DFT results

We ran r2SCAN+rVV10 on a C atom (bonded to H, O and 2 C) of intact adsorbed iPrOH on bare W(110) surface (coverage = 0.88/nm2) and found that its bonded C–H distance is 1.09 Å, its bonded C–O distance is 1.47 Å, its carbon–carbon bond length is 1.51 Å and its vertical offset Δz from the highest non-H atom of the pre-adsorption surface is 3.4 Å.

We ran ωB97M-V//ωB97X-D3(BJ) on gaseous Sn(OEt)⁻ (triplet, anion of: ethoxotin) (remark: the singlet is spin-contaminated, so the true gap is probably about twice this) and found that its ΔE(triplet → singlet) excluding zero-point energy is 0.17 eV.

When Br incorporated on the O sublattice (Br_O) in zircon-type ZrSiO4 is calculated with r²SCAN, the Bader charge on Br for defect charge state q = +1 is -0.66 e and the Bader charge on Br for defect charge state q = -1 is -0.55 e.

When the band of the antisymmetric Si-Cl stretch of Cl bonded to Si (2 modes per cell) at the reacting site after the step O-H* + Si(nPr)Cl3 → O-SiCl3* + C3H8 on SiO2(101) (α-cristobalite, 4.9 single silanols/nm²) (simulation cell of 1.6 nm²) is calculated with rev-vdW-DF2 (remark: such values missed their lab check in r2SCAN+rVV10; the product may have lower forms), the intensity-weighted band center in the harmonic approximation is 590 cm^-1.

When the Nb((CH3)3CN)(N(CH3)2)3 + SiH4 → Nb((CH3)3CNH)(N(CH3)2)3(SiH3) addition channel in the gas phase is calculated with transition-state theory with Eckart tunneling on r2SCAN-D4//ωB97X-D3(BJ) (remark: not checked against measurements; may be far slower at low pressure), the log10(k∞/cm³ molecule⁻¹ s⁻¹) at 100 °C is -27.3, the log10(k∞/cm³ molecule⁻¹ s⁻¹) at 200 °C is -24.4, the log10(k∞/cm³ molecule⁻¹ s⁻¹) at 300 °C is -22.3 and the log10(k∞/cm³ molecule⁻¹ s⁻¹) at 400 °C is -20.8.

We ran r2SCAN + harmonic transition-state theory on an O₂Si≡Si• centre near the SiO2/Si(110) interface (1.4 Å into the amorphous SiO2 from interface 1, total charge 0, reaction: Si-H + H′2 → Si-H′ + HH′) (remark: one path at one site in one model; only H's modes are counted; no tunnelling; the same calculation in HSE06 missed its lab check) and found that its kf,H/kf,D at 125 °C is 2.4, its kf,H/kf,D at 400 °C is 2.2, its kinetic isotope effect on the reverse rate constant, kH/kD, at 125 °C is 1.9 and its kinetic isotope effect on the reverse rate constant, kH/kD, at 400 °C is 2.0.

We ran r2SCAN ΔSCF on an O atom (neighbours Zn at 1.90 Å (which has 4 O), Zn at 1.95 Å (4 O), In at 2.20 Å (5 O), In at 2.32 Å (6 O); 2.52 Å from the defect) at an O vacancy holding one H (charge -1; as H on metal; the missing O was bonded to 1 In, 1 Ga and 2 Zn; nearest metals In at 1.4 Å, In at 2.1 Å, In at 2.1 Å, Zn at 3.0 Å and Ga at 3.4 Å) in amorphous multicomponent oxide with In, Ga and Zn cations in a mole ratio of 4:2:3 (remark: not checked against measurements; a learned potential made the glass; metals trap two of the electrons, and in HSE06 such forms are almost never as stable as charge +1; without the cell's charged background, about 0.2 eV higher per unit of positive charge) and found that its core-electron binding energy shift ΔCEBE of O 1s from the O mean in the defect-free film is -0.63 eV.

We ran ωB97M-V//ωB97X-D3(BJ) on the gas-phase dissociation of the loosely bound CF3OCF3⁻ complex into CF3OCF2⁻ and F (parent molecule: bis(trifluoromethyl) ether) (remark: not checked against measurements) and found that its reaction energy for dissociation at 0 K is 3.29 eV.

When a pair of neutral C and Rb atoms in vacuum (lowest state found, referenced to the free atoms) is calculated with scalar-relativistic PBE0 (remark: not checked against measurements), the interatomic potential at 0.125 Å is 10425.7 eV, the interatomic potential at 0.15 Å is 7515.2 eV, the interatomic potential at 0.2 Å is 4341.3 eV, the interatomic potential at 0.25 Å is 2801.2 eV, the interatomic potential at 0.3 Å is 1913.3 eV and the interatomic potential at 0.35 Å is 1322.0 eV.

We ran rev-vdW-DF2 on the reaction TiCl4* + SiCl3* → TiCl3* + SiCl4* on Si-terminated TiSi(210) (axes b < c < a) (remark: this method puts whole depositions too far uphill) and found that its reaction energy with each species adsorbed separately is 1.61 eV.

When NH(a) + O(a) → OH(a) + N(a) on Mo(321) is calculated with harmonic transition-state theory on r2SCAN+rVV10//rev-vdW-DF2 (remark: the same calculation in rev-vdW-DF2 missed its lab check on barriers), the log10(kf/s⁻¹) at 200 °C, per site at unit coverages is 3.4, the log10(kf/s⁻¹) at 300 °C, per site at unit coverages is 5.0, the log10(kf/s⁻¹) at 400 °C, per site at unit coverages is 6.2 and the lg(k_rev/s⁻¹) at 300 °C, site-normalised, unit coverages is 9.5.

When a C–vacancy defect pair (C_O–V_O) in monoclinic ZrO2 (space group P21/c, monoclinic) (charge -1, spin 1/2, on the O site with 4 Zr at a mean 2.21 Å and the O site with 3 Zr at a mean 2.09 Å, about C1 symmetry, nucleus: Zr with 7 O at 2.06 to 2.28 Å, 3.39 Å from the atom with the most spin) is calculated with PBEsol on HSE06 geometries, the Voronoi spin population of the atom is 0.008 electrons.

We ran r2SCAN+rVV10 on an S atom (bonded to N and Si of the surface; accepting an H bond from N) of reacted atomic S (turned into H2NS (with NH2 from the slab, on Si)) on β-Si3N4 (0001) facet functionalized with NH2 at 6.0/nm² and NH at 6.0/nm² (coverage = 0.67/nm2) (remark: other products may be lower) and found that its S–N bond length to the surface is 1.77 Å, its S–Si bond length to the surface is 2.19 Å, its H···A distance as acceptor A in N–H···A is 2.64 Å and its vertical offset Δz from the highest non-H atom of the pre-adsorption surface is 0.4 Å.

When a free-standing brookite TiO2(210) slab with 3 cation layers (indices defined for lattice constants 9.2, 5.4, 5.1 Å, nothing adsorbed) is calculated with one-shot HSE06 on r2SCAN+rVV10 orbitals and geometries (remark: not checked against measurements; one-shot gaps come out too wide in this compound; the k-mesh can miss a band edge), the electron affinity referenced to the mean vacuum level of the two surfaces is 3.86 eV and the calculated band-gap energy (counting any surface states) is 4.49 eV.

When a missing nitrogen atom near the interface of Al0.25Ga0.75N coherently grown on GaN(0001) (3.5 Å from interface 1 into the Al0.25Ga0.75N facing the Ga-polar (0001) face of GaN, bonded to 1 Al plus 3 Ga) is calculated with HSE (remark: one site in one model), the spin-only total magnetic moment of the supercell, charge state 0 is 1 μ_B, the shortest Ga-Ga distance across the vacancy in charge state 0 is 2.89 Å and the maximum Hirshfeld spin moment on a single atom (Ga), charge state 0 is 0.20 μ_B.

We ran harmonic transition-state theory on r2SCAN+rVV10//rev-vdW-DF2 on the elementary step AlH2* → AlH* + H* at the Al/Ir-terminated (110) surface of IrAl (remark: the same calculation in rev-vdW-DF2 missed its lab check on barriers) and found that its lg(k_rev/s⁻¹) at 300 °C, site-normalised, unit coverages is 11.2.

We ran r²SCAN on an In atom (bonded to 5 O; 2.97 Å from the defect) at interstitial H (charge -1; as H on metal; nearest metals In at 1.7 Å, Ga at 2.9 Å, In at 3.0 Å, In at 3.4 Å and In at 3.4 Å) in amorphous multicomponent oxide with In, Ga and Zn cations in a mole ratio of 3:1:2 (remark: not checked against measurements; a learned potential made the glass; usually not the lowest form at this charge; without the cell's charged background, about 0.2 eV higher per unit of positive charge; with the core hole its sign may differ) and found that its initial-state ΔBE(In 1s) vs. the In mean in the defect-free film is 0.17 eV and its In 1s BE shift (initial state only, same atom, defective minus pristine) is 0.07 eV.

We ran r²SCAN on substitutional Al on the Ti site at the coherent C54 TiSi2(001)/O-terminated α-quartz SiO2(0001) interface (0.59 nm² per solute atom, 1:1 coincidence of surface unit cells, 0.1° in-plane rotation, strain in SiO2 of -2.9% and -3.4%, a-axis shortest and c-axis longest) (remark: not checked against measurements; an idealized interface, with no sites tried inside the SiO2; the solute relaxes over 1 Å off that site) and found that its solute segregation energy to the energetically preferred site from a substitutional site in bulk TiSi2 (negative if bound) is -2.79 eV.

When F-precovered Ir(111) (13.6 F per nm²) with adsorbed CO2 (A = 1.03 nm²) is calculated with rev-vdW-DF2 (remark: this method missed its lab check on clean surfaces), the adsorption energy (negative values indicate binding) is -0.75 eV.

We ran r2SCAN+rVV10 on the reaction HfCl4 → HfCl3* + Cl* at a full inhibitor layer of iodoethane (bound by EtI → C2H5* + I*; 1.7 per nm²) on amorphous HfO2 with 6.7 OH/nm² (supercell area of 1.19 nm²) (remark: not checked against measurements; one patch of a glass that a learned potential made) and found that its TS energy relative to separated reactants is -0.76 eV, its energy barrier with respect to the adsorbed state is 0.99 eV, its shift of the transition-state energy by the inhibitor, inhibited less uninhibited surface, each at its best site is 1.52 eV and its ΔEr for forming the adsorbed products from the non-interacting reactants is -1.22 eV.

We ran harmonic transition-state theory on r2SCAN+rVV10//rev-vdW-DF2 on the reaction cyclo[CCHCHCHCHCH]* → CHCHCHCHCHC* on Si-terminated tetragonal MoSi2(112) (remark: the same calculation in rev-vdW-DF2 missed its lab check on barriers; the surface itself rearranges; a much lower path may exist) and found that its log10(k1/s⁻¹), forward step, T = 200 °C is -12.2, its log10(k1/s⁻¹), forward step, T = 300 °C is -7.9, its log10(k1/s⁻¹), forward step, T = 400 °C is -4.9 and its log10(k_rev/s⁻¹) at 300 °C is -1.4.

We ran r2SCAN+rVV10 on benzotriazole adsorbed on bare RuAl(110) (molecular adsorption, coverage 1.00 nm⁻²) and found that its length of the shortest adsorbate-to-surface C-Ru bond is 2.18 Å, its length of the shortest adsorbate-to-surface N-Ru bond is 2.13 Å, its largest change in N-N bond length on adsorption is 0.080 Å, its largest change in C-C bond length on adsorption is 0.060 Å and its largest Δr(C–N) upon adsorption is -0.011 Å.

We ran PBE0-D3(BJ) on r2SCAN+rVV10 geometries on the reaction Si-C + H2O → Si-OH + H-C of one molecule with one Si-C bond in non-crystalline SiCN hydrogenated to 21 at.% H (cell formula Si46N32C26H28) (at a representative 2.08 Å Si–C bond, attacked Si coordinated by 1 H, 1 N and 2 C, leaving C by 1 H and 3 Si at 93°, 120° and 138° to the bond) (remark: the same calculation in r2SCAN+rVV10 missed its lab check on reaction energies; the glass is a bond-switching model; other bonds change too; this glass's gap and easiest reactions may be those of defects) and found that its ΔE_rxn (vs. free molecule + empty glass, negative = favourable) is -1.37 eV.

When an O atom (neighbours Ga at 1.81 Å (which has 3 O), Ga at 1.88 Å (4 O), Ga at 1.97 Å (5 O); 1.96 Å from the defect) at an O vacancy holding one H (charge 0; as H on metal; the missing O was bonded to 3 Ga; nearest metals Ga at 1.6 Å, Ga at 1.7 Å, Ga at 1.9 Å, Zn at 3.2 Å and Ga at 3.3 Å) in amorphous Ga-Zn oxide (Ga:Zn = 5:1) is calculated with r²SCAN (remark: a learned potential made the glass; this form is never the stable one in HSE06), the site-projected s spin magnetisation (PAW sphere) is 0.005 electrons and the atomic p spin population (PAW sphere) is 0.080 electrons.

We ran GGA-PBEsol on wurtzite-structure ZnO with 25% of its cation sites occupied by Sr (cell and ions relaxed to zero stress, one Zn36Sr12O48 SQS cell, single ferroelectric domain) (remark: not checked against measurements) and found that its C11 is 137 GPa, its C12 is 87 GPa, its C13 is 84 GPa, its C33 is 138 GPa and its C44 is 26 GPa.

We ran LAK on r2SCAN geometries on the F-43m SiGe host with phosphorus incorporated at 3.7% of the germanium lattice positions (8.7×10²⁰ cm⁻³) (periodically doped ordered alloy, neutral impurities, r2SCAN cell parameters from before doping, excluding SOC) (remark: the same calculation in HSE06 missed its lab check; the Fermi level is uncertain) and found that its Fermi level relative to the valence band maximum is 1.332 eV.

When the product complex of the gas-phase reaction MoOCl4 + Si(OCH3)(OSiH3)3 → MoO(OSi(OSiH3)3)Cl3 + CH3Cl (singlet; second reactant: a molecular model of a methoxy group; surface modeled: silica) is calculated with ωB97X-D3(BJ), the C–Cl separation for the bond created by the reaction is 1.78 Å and the Mayer bond index of the C-Cl bond that the reaction creates is 0.94.

When gaseous TaI3 (name: tantalum triiodide) is calculated with ωB97X-D3(BJ) (remark: a ground state's spin is unsure), the Hirshfeld charge on Ta is 0.28 e, the lowest I Hirshfeld atomic charge is -0.11 e, the Hirshfeld charge of the most positive iodine atom is -0.06 e, the Hirshfeld spin density on Ta is 1.80, the lowest Hirshfeld spin population (Nα − Nβ) on one I atom is 0.01 and the maximum Hirshfeld spin population on a single I atom is 0.09.

We ran ωB97M-V//ωB97X-D3(BJ) on the gas-phase dissociation RuF(OH)⁺ → RuF + OH⁺ (remark: not checked against measurements; a ground state's spin is unsure) and found that its reaction energy for dissociation at 0 K is 7.45 eV.

We ran PBE0-D3(BJ)/SMD//B3LYP-D4 on the aqueous cleavage of the Si-O bond of SiH-O at a corner of the cage Si4O6, whose other corners bear H (a cluster model of hydrogen silsesquioxane) by HF2⁻ (3 added explicit waters, c(etchant) = 1 mol/L, along the associative path) (remark: this method missed its lab check) and found that its G_rel of the reactant complex (RC) at 25 °C, with the infinitely separated reactants set to zero is 31.2 kJ/mol, its relative Gibbs energy of the intermediate adduct (25 °C, separated reactants taken as zero) is 4.3 kJ/mol, its ΔG of TS2 vs. separated reactants (Si–O cleavage, 25 °C) is 12.0 kJ/mol and its Gibbs free energy of the product complex relative to the separated reactants at 25 °C is -67.2 kJ/mol.

When monolayer GaSe-type AlTe on a polar monolayer of α-In2Se3 (1×1 on 1×1 cells, the polar layer strained to fit, as the polar layer's dipole switches from away from GaSe-type AlTe to toward it) is calculated with rev-vdW-DF2 (remark: not checked against measurements), the change in areal energy density is 1.87 meV/Å², the change in electrostatic potential difference (top vacuum minus bottom vacuum) is 2.006 V and the change in the mean electrostatic potential at GaSe-type AlTe's atoms relative to the polar layer's is 0.907 V.

When the gas-phase reaction GaCl2(NEt2) → GaHCl2 + EtN=CHMe is calculated with ωB97M-V//PBE0-D3(BJ) (remark: not checked against measurements), the HTS − H_reactants at 298 K, single step is 158.9 kJ/mol, the ΔG‡ (298 K, 1 bar), one step is 162 kJ/mol, the ΔG‡ (500 K, 1 bar), one step is 162 kJ/mol and the ΔG‡ (700 K, 1 bar), one step is 162 kJ/mol.